Simulation summary

* La2 Ni1 Sn6 (Amm2): r2SCAN ⟨q_Bader⟩(La) 1.42 e, ⟨q_Bader⟩(Ni) -0.61 e, ⟨q_Bader⟩(Sn) -0.37 e
* K1 P2 S7 V1 (C2): r2SCAN Néel temperature TN 5.4 K, mean-field transition temperature TMF 9.8 K, θCW -13 K, spin-wave bandwidth 3.3 meV, spin-wave velocity vsw (maximum) 2.1 km/s, slowest magnon speed 0.73 km/s
* Ba2 O6 Ru1 Tl1 (C2/m): r2SCAN main component Vzz of the EFG tensor at Tl -2.10 ×10²¹ V/m², EFG asymmetry parameter η at the Tl site 0.85, main component Vzz of the EFG tensor at Ba -2.78 ×10²¹ V/m², EFG asymmetry parameter η at the Ba site 0.72, magnitude of CQ(Ba) 15.8 MHz, highest NQR transition frequency for Ba 8.57 MHz
* Ir2 Pt1 Zn6 (P6/mmm): r2SCAN L* 78, a* value -1, CIELAB b* (+ yellow, − blue) 7, chroma (C*ab) 7
* Ca3 Fe2 Ni4 (C2/m): r2SCAN Ca 3d partial density of states at the Fermi level per eV per Ca atom 0.26, Fe 3d partial density of states at the Fermi level per eV per Fe atom 0.82, Ni 3d partial density of states at the Fermi level per eV per Ni atom 0.45
* Fe1 O6 Pa1 Ra2 (Fm-3m): r2SCAN+U n-type DOS effective mass 18 m0, effective DOS Nc (T = 300 K) 1.9e+21 per cm³, energy offset of the next same-spin conduction band 0.00 eV, hole mass 1.9 m0, hole density-of-states effective mass 9.1 m0, effective density of states for holes at room temperature 6.8e+20 per cm³
* Pt2IrS6 (C2/m): r2SCAN+rVV10 mean Bader atomic volume of platinum 15.7 Å3, mean Bader atomic volume of iridium 15.4 Å3, mean Bader atomic volume of sulfur 20.9 Å3
* Au3 Sb2 (C2/c): r2SCAN DOS at the Fermi level (SOC included) 0.37 per eV per atom